Calculated properties

r²SCAN-D4//ωB97X-D3(BJ) predicts that the entrance-channel complex of the gas-phase TaCl5 + PH3 → Ta(PH2)Cl4 + HCl protolysis (singlet) (remark: not checked against measurements) has a ΔH(298 K) relative to separated reactants of -58.2 kJ/mol.
rev-vdW-DF2 predicts that an ordered monolayer of the silanetriol C11H24O3Si (O-H* + R-Si(OH)3 → O-Si(OH)2R* + H2O, R = undec-10-enyl) on (0001) surface of β-Si3N4 with OH and NH coverages of 6.0 and 6.0 nm⁻² (2 molecules per nm², 1 per cell) (remark: this kind of calculation missed its lab check; such changes were mostly too negative; the silanes aren't cross-linked) has a change in work function after coating, taken as the vacuum-level step with band bending neglected of -0.36 eV.
r2SCAN predicts that the 48 In atoms in amorphous ternary oxide containing indium and zinc in a mole ratio of 2 to 1 (defect-free, quenched sample 5) (remark: such values missed their lab check, which had only other elements; a learned potential made the glass) has an absolute indium-115 quadrupolar coupling C_Q averaged over all indium atoms of 187 MHz, an average magnitude of C_Q(¹¹⁵In) for the 21 In atoms bonded to 5 O of 202 MHz and an average magnitude of C_Q(¹¹⁵In) for the 26 In atoms bonded to 6 O of 168 MHz.
RPBE//rev-vdW-DF2 predicts that the reaction Al(CH3)2Cl* → Al(CH3)2* + Cl* on Al/Ni-terminated NiAl(110) precovered with 1.2 iPr-amd per nm² (1.64 nm² cell, iPr-amd: N,N'-diisopropylacetamidinate) (remark: the clean surface's cell may differ in width) has a transition-state energy relative to that on the clean surface, both referenced to the gas phase of 1.43 eV.
BEEF-vdW on rescaled rev-vdW-DF2 geometries gives inward diffusion of C on Ni-terminated δ-Ni2Si (100) (axes b < a < c, 1.9 C atoms/nm², from its most stable site up to 2.15 Å deep to that 2.15 to 4.3 Å deep) (remark: not checked against measurements; the saddle leads to a state with a displaced host atom) an overall electronic energy barrier (w/o ZPVE) of 1.40 eV.
PW6B95-D3(BJ)//ωB97X-D3(BJ) predicts that the vapor-phase conversion of BH(CH3)2 and SiH4 into BH2CH3 and SiH3CH3 by exchange of ligands (remark: not checked against measurements) has a Δ‡H at 298 K (singlet PES, referenced to separated reactants) of 84.3 kJ/mol.
HSE06 on r²SCAN+rVV10 geometries gives t-phase (P42/nmc) HfO2 with Al and Gd dopants on 6.25% and 6.25% of the cation sites and compensating vacancies on 3.12% of the O sublattice (stress-free, one quasi-random Hf28Al2Gd2O62 cell) (remark: not checked against measurements; the tetragonal cell is distorted, and is tetragonal only on average; 4f levels left out) a theoretical E_gap (counting any defect levels) of 5.92 eV.
transition-state theory on ωB97M-V//r²SCAN+rVV10 predicts that the ligand transfer F* + B(CH3)3 → CH3* + BF(CH3)2, which hands CH3 to a top Hf atom (originally bonded to 5 F and 1 O) on am-HfO2 with 6.7 F per nm² of surface (1.19 nm² cell) (remark: r2SCAN+rVV10 missed its lab check on barriers; a lower path may exist; one patch of a glass that a learned potential made; the products lie above the transition state; the surface is metastable, as it has a lower form) has a log10 r (r in s⁻¹ per free site) from the gas phase at 1 Torr, 150 °C of -4.5, a log10 r (r in s⁻¹ per free site) from the gas phase at 1 Torr, 250 °C of -3.7, a log10 r (r in s⁻¹ per free site) from the gas phase at 1 Torr, 350 °C of -3.1, a log10 of the unimolecular rate constant in s⁻¹ at 150 °C, adsorbed state to transition state of 1.9, a log10 of the unimolecular rate constant in s⁻¹ at 250 °C, adsorbed state to transition state of 4.0 and a log10 of the unimolecular rate constant in s⁻¹ at 350 °C, adsorbed state to transition state of 5.5.
HSE06-D3(BJ)//r²SCAN+rVV10 predicts that the reaction O-Sn(tBu)(NMe2)2* + H2O → O-Sn(tBu)(NMe2)(OH)* + HNMe2 (co-reactant's ligand exchange; following O-H* + Sn(tBu)(NMe2)3 → O-Sn(tBu)(NMe2)2* + HNMe2; the grafted Sn is bonded to one O of the surface) on hydroxylated rutile SnO2 (110) surface with terminal and bridging OH densities of 4.7 and 4.7 nm⁻² respectively (1.29 nm² cell) (remark: not checked against measurements; other bonds change too; sensitive to the slab's thickness) has an E(separated products) − E(separated reactants) of -0.17 eV, an E_rxn with the gaseous product still adsorbed, relative to the separated reactants of -0.61 eV and a desorption energy of the gaseous product of 0.44 eV.
harmonic transition-state theory on optB88-vdW//rev-vdW-DF2 gives the reaction Ti(CH3)2Cp2* → Ti(cyclo[CCHCHCHCH])(CH3)2(Cp)* + H* on N/Ti-terminated TiN(100) (remark: the same calculation in rev-vdW-DF2 missed its lab check on barriers) a lg(k_fwd/s⁻¹) at 200 °C of 0.8, a lg(k_fwd/s⁻¹) at 300 °C of 2.7, a lg(k_fwd/s⁻¹) at 400 °C of 4.1, a log10(k_rev/s⁻¹) at 300 °C, per site at unit coverages of 5.2 and a common logarithm of the reaction probability per molecule striking the surface from the gas at 300 °C of -5.7.
HSE06 on r²SCAN geometries predicts that a Zn atom (bonded to 4 O; 2.60 Å from the defect) at interstitial H (charge -1; as a hydroxyl; nearest metals Ga at 2.5 Å, Zn at 2.6 Å, Zn at 2.7 Å, Ga at 2.7 Å and Ga at 3.6 Å) in amorphous ternary oxide containing gallium and zinc in a mole ratio of 1 to 1 (remark: such values missed their lab check; a learned potential made the glass; metals trap two of the electrons; includes a lasting rearrangement of the glass) has a nuclear quadrupole coupling constant C_Q of ⁶⁷Zn of -19.6 MHz.
TASK on r²SCAN+rVV10 geometries predicts that the Ru/o-HfO2/Ru stack in short circuit ((111)-oriented Pca2_1 film, (0001)-oriented metal) (6 cation planes thick, hcp Ru strained to fit the film, abrupt single-domain model, polarization counted from cubic fluorite, with 1/2 O removed for each outermost cation at its top interface) (remark: not checked against measurements) has a difference in average electron barrier height of the two interfaces (polarization up minus down) of -0.22 eV.
ωB97M-V//r²SCAN+rVV10 predicts that the reaction Mg* + 2 F* + 2 HCl(g) → Mg vacancy + MgCl2(g) + 2 HF(g) at a top Mg atom (originally bonded to 3 O and 3 F) on fluorinated MgO(111), with 13.1 F per nm² (1.22 nm² cell) (remark: r2SCAN+rVV10 missed its lab check on which materials etch) has an energy of the overall reaction per atom removed of 6.55 eV.
r²SCAN with a full core hole predicts that a random O atom in amorphous In2O3 (defect-free) (remark: such values missed their lab check; a learned potential made the glass) has a photon energy at which the O K-edge absorption cross-section rises to 0.25 Mb (mean of 56 sites, 1 eV broadening, calibrated on the experimental ZnO peak) of 531.54 eV, a lowest site-resolved O K-edge NEXAFS onset (56 sites, threshold of 0.25 Mb, spectra broadened by 1 eV and calibrated to the experimental peak of ZnO) of 531.03 eV, a maximum O K-edge absorption onset over 56 sites (cross-section threshold 0.25 Mb, 1 eV broadening, calibrated to the measured ZnO peak) of 532.16 eV, a 1σ dispersion in the onset position of the oxygen K absorption edge over 56 sites of 0.29 eV, a 19-site average of the K-shell photoabsorption threshold Eth of O in 3-fold In coordination (0.25 Mb crossing, 1 eV smearing, calibrated to the experimental ZnO peak position) of 531.30 eV and a 37-site average of the K-shell photoabsorption threshold Eth of O in 4-fold In coordination (0.25 Mb crossing, 1 eV smearing, calibrated to the experimental ZnO peak position) of 531.66 eV.
DD-r²SCAN + one-dimensional multiphonon theory with HSE06 coupling gives interstitial N in wurtzite AlN in P63mc (net spin 1 μB at charge +2 and 2 μB at charge +1) (remark: other routes probably dominate; depends on where the coupling is taken; such values missed their lab check badly, and real capture can be far faster) a hole-capture cross section of the +1 charge state at 300 K, direct multiphonon process of 8.2e-20 cm².
ωB97M-V/SMD//B3LYP-D4 predicts that the aluminum silicate model compound SiF3-OAl(OH)2(H2O) undergoing H3PO4-facilitated Si–O hydrolysis in water (3 further explicit waters, etchant at 1 mol/L, associative path) (remark: this method missed its lab check; includes the metal's uptake of water; the metal may hold too few waters; forms with a further bridge, which can be much lower, were left out) has an electronic energy of the adduct (third intermediate) referenced to the infinitely separated reactants of -124.0 kJ/mol, a relative electronic energy of TS4 (Si–O bond breaking, separated reactants set to zero) of -88.6 kJ/mol and an Eel(product complex) − Eel(separated reactants) of -119.0 kJ/mol.
r2SCAN predicts that a Ga atom (bonded to 4 O; 2.45 Å from the defect) at interstitial H (charge +1; as a hydroxyl; nearest metals Ga at 2.4 Å, Ga at 2.6 Å, Ga at 2.8 Å, In at 3.1 Å and Zn at 3.1 Å) in amorphous indium gallium zinc oxide with an atomic ratio of In:Ga:Zn = 2:1:1 (remark: such values missed their lab check; a learned potential made the glass) has a C_Q(⁷¹Ga) of -24.7 MHz and an EFG tensor asymmetry of 0.20.
HSE06 on r²SCAN geometries gives an O atom (neighbours Ga at 1.86 Å (which has 4 O), Zn at 1.93 Å (4 O), Zn at 2.10 Å (4 O), Ga at 2.14 Å (3 O); 2.77 Å from the defect) at an O vacancy holding one H (charge -1; as H on metal; the missing O was bonded to 3 Ga; nearest metals Ga at 1.5 Å, Ga at 1.9 Å, Ga at 2.0 Å, Zn at 2.5 Å and Zn at 3.4 Å) in amorphous Ga-Zn oxide (Ga:Zn = 1:2) (remark: such values missed their lab check; a learned potential made the glass; it may ionize in a larger cell; metals trap two of the electrons, and in HSE06 such forms are almost never as stable as charge +1) a ¹⁷O quadrupole coupling C_Q (eQV_zz/h) of -2.53 MHz and an EFG tensor asymmetry of 0.56.
harmonic transition-state theory on optB88-vdW//rev-vdW-DF2 predicts that H abstraction from (CH3)3CNH2* forming CH3C(CH2)(CH3)NH2* and H* on Ru(0001) functionalized with 2.5 acac per nm² (1.59 nm² cell, acac: acetylacetonate) (remark: the same calculation in rev-vdW-DF2 missed its lab check on clean surfaces' barriers; any barrier to entering the layer is left out; may be too fast, as any rise to the separated fragments isn't counted) has a log₁₀ of the reaction probability per gas-surface collision at 300 °C, without blocking by the layer of -0.2.
r2SCAN gives (001) cleavage of silicon dioxide (SiO2) in P41212 (α-cristobalite structure, cut between atomic planes 0.79 Å apart, with O outermost on both sides) a cohesive stress at a rigid separation of 1.4 Å of 19.4 GPa, a cohesive stress at a rigid separation of 1.9 Å of 7.88 GPa, a cohesive stress at a rigid separation of 2.6 Å of 2.21 GPa and a cohesive stress at a rigid separation of 3.6 Å of 0.46 GPa.
r2SCAN gives a substitutional lanthanum impurity at the silicon site (La_Si) in ruthenium monosilicide (RuSi) in Pm-3m (rich limits set by the pure elements or spontaneous vacancies, ignoring other compounds) (remark: not checked against measurements) a solution energy of La under Ru-rich conditions, relative to bulk La of 3.01 eV and a solution energy of La under Si-rich conditions, relative to bulk La of 3.28 eV.
HSE06 gives the phosphorus–phosphorus complex (P_N–P_N) in gallium(III) nitride (GaN) (charge +1, spin 1/2, about Cs symmetry, nucleus: Ga with 2 N at 1.87 Å and 2 P at 2.23 Å, 2.23 Å from the atom with the most spin) (remark: this charge is never the stable one; the sign means little, as η is near 1) a CQ(⁶⁹Ga) of 37.6 MHz and an asymmetry parameter of the electric-field-gradient (EFG) tensor of 0.92.
r²SCAN+rVV10 predicts that the band of the rock of CH3 bonded to Si (mixed with the rock of CH3 bonded to Mo and Si; the higher in wavenumber of 2 such; one mode per cell) at the reacting site before the step Cl* + SiMe3* → SiMe3Cl (earlier: SiMe3Cl dissociates at its bond to Cl) on clean (110) surface of molybdenum (1.1 nm² cell) (remark: not checked against measurements) has an absolute IR intensity A per cell (E-field perpendicular to the surface) of 0.0 km/mol.
r²SCAN+rVV10 predicts that one triplet O2 molecule in amorphous GeO2 (at one cell's lowest site, centred 3.15 Å from the nearest atom of the undisturbed glass, closest contact O to O 3.05 Å, at rest) (remark: a learned potential made the glass; the search can miss sites where the gas takes an electron or reacts) has an atoms-in-molecules (AIM) net molecular charge of -0.01 e, an integrated spin density on the molecule divided by the free-molecule value of 0.99, a length of the intramolecular bond (r_intra) of 1.224 Å, a maximum displacement d_max of any glass atom of 0.05 Å and a deformation energy of the glass of 0.00 eV.
r²SCAN with HSE06 band edges gives carbon at an interstitial site (C_i) in ordered In0.25Al0.75P in P-43m (an ordered alloy, in the growth that favours it most, with chemical potentials relative to the elements of 0 eV for C) (remark: a lower state may be missing; the defect may not keep this charge in a larger cell; an unsure finite-size correction; not checked against measurements) a defect formation energy ΔHD,q (q = +3, EF = EV) of 3.27 eV.
RPBE + transition-state theory with a kT/h prefactor gives near-interface V_O for SiO2 on the polar c-plane faces of 4H-SiC (5.6 Å into the amorphous SiO2 from interface 2, the C face, (000-1), of 4H-SiC against SiO2, total charge 0, reaction: Si-Si + H2O → Si-OH + H-Si) (remark: one path at one site in one model; an end point may not be fully relaxed; not checked against measurements) a base-10 logarithm of the zero-point-corrected forward rate in s⁻¹ at 125 °C of -13.5, a base-10 logarithm of the zero-point-corrected forward rate in s⁻¹ at 400 °C of -2.5, a common logarithm of the zero-point-corrected back-reaction rate in s⁻¹ at 125 °C of -24.4 and a common logarithm of the zero-point-corrected back-reaction rate in s⁻¹ at 400 °C of -8.9.
RPBE//r²SCAN+rVV10 gives the reaction O-H* + Mn(EtCp)2 → O-Mn(EtCp)* + EtCpH (first ligand exchange) on hydroxylated α-Al2O3(0001) with 15.3 bridging OH/nm² (1.37 nm² cell) (remark: not checked against measurements) a desorption energy of the gaseous product of -0.32 eV.
r2SCAN gives an ordered alloy with Al on 1 of 16 W sites in W in Im-3m (neutral W15Al cell of symmetry Pm-3m, in tension along [100], other stresses relaxed) an elastic strain energy per atom under a tensile strain of 1% of 2.0 meV/atom, an elastic strain energy per atom under a tensile strain of 2.5% of 11.7 meV/atom, an elastic strain energy per atom under a tensile strain of 5% of 43.4 meV/atom, an elastic strain energy per atom under a tensile strain of 7.5% of 90.4 meV/atom, an elastic strain energy per atom under a tensile strain of 10% of 146.7 meV/atom and an elastic strain energy per atom under a tensile strain of 12.5% of 207.8 meV/atom.
G0W0@ωB97X-D3(BJ)//ωB97X-D3(BJ) predicts that gaseous Fe(CO)3 (name: tricarbonyliron) (remark: not checked against measurements) has a binding energy of occupied level 7 counted down from the HOMO, degenerate levels counted once of 14.6 eV, a binding energy of occupied level 8 counted down from the HOMO, degenerate levels counted once of 14.7 eV, a binding energy of occupied level 9 counted down from the HOMO, degenerate levels counted once of 15.5 eV, a binding energy of occupied level 10 counted down from the HOMO, degenerate levels counted once of 16.1 eV, a binding energy of occupied level 11 counted down from the HOMO, degenerate levels counted once of 16.3 eV and a binding energy of occupied level 12 counted down from the HOMO, degenerate levels counted once of 18.6 eV.
r2SCAN gives a self-supporting film (orientation (110), thickness 0.71 nm) of zirconium trialuminide (Al3Zr) in I4/mmm (D023 structure, 5 atomic layers, both faces Al-terminated) (remark: this method missed its lab check on elements' work functions) an electron work function of 4.12 eV.
r²SCAN+rVV10 gives the etch step (*Si)(*SiH)2Si• + COF2(g) → (*Si)(*SiH)2SiF + COF(g) (the dangling bond taking F from COF2) on H-terminated Si(110) (one H per surface Si atom) (1.25 nm² cell) (remark: its k-points omit Γ, so the gap may be too wide) a vacuum-referenced highest occupied eigenvalue of the slab prior to the step of -5.07 eV, a vacuum-referenced lowest unoccupied eigenvalue of the slab prior to the step of -3.86 eV and an E_HOMO − E_vac of the slab (after the step, any gaseous product desorbed) of -5.45 eV.
r²SCAN ΔSCF on r²SCAN+rVV10 geometries gives a Si atom (bonded to 4 Cl, and to O of the surface) of intact adsorbed SiCl4 on ZrO2(-111) (monoclinic, clean surface) (coverage 0.75 per nm²) (remark: its lab check passed, but had no case like this; at best metastable, as a reacted form is lower) a Si 2p3/2 binding energy (referenced to the vacuum level of the adsorbate-free surface, calibrated to one measured line) of 108.15 eV.